cubic BaZrO3 in Pm-3m by GGA-PBEsol -> bulk modulus B 163 GPa